Compound & Space group & Case & Theory & Remark & Result \\
\hline
dried a-SiO2 substrate with strained Si exposed at the surface and free OH at 1.4 groups/nm² & - & reaction O-H* + Ru(tmm)(CO)3 → O-Ru(CO)3(tmm·H)* (Ru(tmm)(CO)3 = tricarbonyl(trimethylenemethane)ruthenium), 1.45 nm² surface unit cell & rev-vdW-DF2//r2SCAN+rVV10 & not checked against measurements; one patch of a glass that a learned potential made; the slab has a lower form & ΔE_rxn (separated reactants → adsorbed products) -0.72 eV \\
pristine aluminum (111) substrate & - & O atom (bonded to 3 Al of the surface) of the adsorbed product of the step MoO2Cl2 → MoOCl2* + O*, adsorbed at a surface density of 0.91 × 10¹⁴ per cm² & r2SCAN on r2SCAN+rVV10 geometries & the product may have lower forms & ground-state QTAIM charge of O -1.75 e; final-state partial charge on O from Bader analysis, including the charge of the core hole -1.07 e; number of electrons gained by the adsorbate on core-hole formation from Bader analysis, which overestimates the charge transfer 0.35 \\
rutile SnO2 & - & Br_O center & r2SCAN with HSE06 band edges & a further charge may be stable; this method missed its lab check & upper limit of the stable charge-state range 1 e; minimum stable charge q_min 0.00 e \\
Si & - & (C_i + C_Si) complex, q = -1, S = 1/2, approximately C_2v symmetry & r2SCAN on HSE06 geometries & - & total net spin on carbon atoms 0.62 electrons; total net spin on silicon atoms 0.38 electrons \\
molecular O2 at an interstitial site in a-InGaZnO4 with a reduced density of 5.24 g/cm³ & - & charge -2, as a peroxide ion, with O bonded to Zn at 1.97 Å, In at 2.21 Å, and O bonded to In at 2.16 Å, In at 2.31 Å & r²SCAN & a learned potential made the glass & oxygen–oxygen bond length 1.473 angstrom; ω_max of the defect (harmonic, host fixed) 876 cm⁻¹; average partial charge of that oxygen from Bader analysis -0.69 e \\
monoclinic ZrO2 (P21/c) alloyed with Y and Ta at 6.25% and 6.25% of the metal sites, respectively & - & fully relaxed, single Zr28Y2Ta2O64 SQS & r2SCAN+rVV10 & - & volumetric mass density 6.086 g/cc; effective polar vibrational mode frequency 343 cm⁻¹ \\
a-Al2O3 with OH coverage of 7.2 nm⁻² & - & surface O atom (bonded to H and 2 Al; donating an H bond to O; 2.5 Å below the adsorbate-free surface's top heavy atom) beside intact adsorbed BF3, adsorbed at a surface density of 0.90 × 10¹⁴ per cm² & r2SCAN ΔSCF on r2SCAN+rVV10 geometries & its lab check passed, but had no case like this; one small patch, and a learned potential made the glass; the surface is metastable, as it has a lower form; a bond of the surface opens & O 1s core ionization energy (relative to the vacuum level of the surface with no adsorbate, calibrated using one experimental peak) 538.16 eV; oxygen 1s core-electron binding energy shift (ΔCEBE) from the same level in the substrate 2.13 eV; initial-state term of ΔEB(O 1s) relative to the substrate line 1.49 eV; screening component of the substrate-referenced oxygen 1s binding-energy shift 0.64 eV \\
aqueous-phase Si–O bond scission via O-attack of NH2OH on the SiO2 model cluster SiF3-OSi(OH)3 & - & associative attack at 1 molar etchant, with 3 more water molecules included explicitly & PBE0-D3(BJ)/SMD//B3LYP-D4 & this method missed its lab check & ΔG of the reactant complex vs. separated reactants (25 °C) 7.9 kJ/mol; ΔG at 25 °C from the separated reactants to the first transition state (Si–O bond formation with hydrogen transfer) 19.0 kJ/mol; ΔG(INT1, adduct) at 25 °C relative to separated reactants -22.7 kJ/mol; G(TS2) − ΣG(isolated reactants) for the Si–O bond-forming step at 25 °C 5.7 kJ/mol; Gibbs free energy of the second intermediate (adduct) relative to the separated reactants at 25 °C -11.4 kJ/mol; Gibbs free energy of the third transition state (Si–O cleavage with 2 H transfers) relative to the separated reactants at 25 °C 25.3 kJ/mol \\
pristine rhodium (111) substrate & - & intact adsorbed aniline, adsorbed at a surface density of 1.01 × 10¹⁴ per cm² & r2SCAN on r2SCAN+rVV10 geometries & - & Φ (with adsorbate) 3.65 eV \\
beta-Si3N4 & P63/m & Pt_Si center, charge -3, spin 1/2, about C1 symmetry, nucleus: Si with 4 N at 1.66 to 1.77 Å, 3.26 Å from the atom with the most spin & r2SCAN on HSE06 geometries & - & integrated spin magnetization in the atom's Voronoi volume 0.007 electrons \\
cyclo-[CH2CH2CH2CH2CH2] on Si-terminated CoSi2(111) & - & - & detailed balance with unit sticking on rev-vdW-DF2 & this method missed its lab check on binding energies & base-10 logarithm of the desorption rate constant in s⁻¹ at 200 °C 12.0; base-10 logarithm of the desorption rate constant in s⁻¹ at 300 °C 12.5; base-10 logarithm of the desorption rate constant in s⁻¹ at 400 °C 12.9 \\
an isolated pair of neutral Cl and Cs atoms & - & lowest electronic state found, relative to the separate atoms & scalar-relativistic r2SCAN & not checked against measurements & interatomic potential at 0.25 Å 9631.0 eV; interatomic potential at 0.3 Å 6364.3 eV; interatomic potential at 0.35 Å 4288.9 eV; interatomic potential at 0.4 Å 3010.9 eV; interatomic potential at 0.45 Å 2193.5 eV; interatomic potential at 0.5 Å 1648.3 eV \\
polar orthorhombic (Pca21) HfO2 with Ce on 6.25% of the cation sites & - & (111) film at +3% biaxial strain, one quasi-random Hf30Ce2O64 cell, single domain, axis 1 the long one and 3 along the polarization as counted from fluorite & r²SCAN & not checked against measurements & stiffness tensor element c11 115 GPa; stiffness tensor element c22 336 GPa; stiffness tensor element c33 337 GPa; stiffness tensor element c23 78 GPa; stiffness tensor element c13 -6 GPa; stiffness tensor element c12 19 GPa \\
the reaction COOH* → CO2* + H* on Mo(110) precovered with 10.7 O per nm² & - & 1.12 nm² cell & r2SCAN+rVV10//rev-vdW-DF2 & the same calculation in rev-vdW-DF2 missed its lab check on clean surfaces' barriers; the layer has a lower arrangement that the search missed; the barrier may be far too high, as the path may not begin at the reactant's lowest pose; the layer rearranges into a higher form than its reference, and a lower one may exist & transition-state energy relative to the adsorbed reactant 1.82 eV; ΔEa,app (covered − clean), with gas-phase reference states 1.13 eV \\
gas-phase dissociative ionization e⁻ + ZnMe(OiPr) → Zn(OiPr) + CH3⁺ + 2 e⁻ & - & - & CCSD(T)//ωB97X-D3(BJ) & not checked against measurements & 0 K thermochemical limit for the reaction 13.09 eV \\
lone Ir adatom at a square-microfaceted A step on Cu(111) & - & - & GGA-PBEsol & the same calculation in r2SCAN+rVV10 missed its lab check on metal adatoms; the adatom is metastable, as it's lower once it enters or rearranges the surface & adatom binding energy at the foot of the step, relative to the free atom (negative if bound) -6.421 eV \\